compound; space group; case; theory; result
ordered Hf0.25Zr0.5Ti0.25O2; Pm; [010]–[100] shear strain: +2.4%; PET-OMAD-S (machine-learned potential); "energy relative to the unstrained cell 0.982 meV/atom; shear stress 1.537 GPa"
cubic potassium hexabromostannate; Fm-3m; +1.5% biaxial strain parallel to (001); DFT-PBEsol; "energy relative to the unstrained cell 0.642 meV/atom; mean in-plane stress, positive in tension 0.239 GPa"